DFT results

At the optB88-vdW level, BaPbF4 (P4/nmm) shows a mean electron mass of 0.59 m_e.

At the rSCAN level, RhNiCu (I4mm) ((001) plane strained biaxially by +2%) shows a calculated band gap of 0.0 eV.

At the DFT (PBEsol) level, NaAgCl2 (P-3m1) (-1.5% biaxial strain in the (0001) plane) shows a lattice constant a of 3.875 Å, a lattice constant c of 19.17 Å, a density of 4.032 g/cm³, a mean distance to the nearest neighbour of 2.744 Å, a shortest distance from Cl to its first shell of neighbours of 2.721 Å and a longest distance from Cl to its first shell of neighbours of 2.777 Å.

According to DFT (PBEsol), CsSn (Cmcm) (with the lattice vectors of CsGe) has a density of states within about 0.2 eV of the Fermi level of 0.408 states/eV per atom.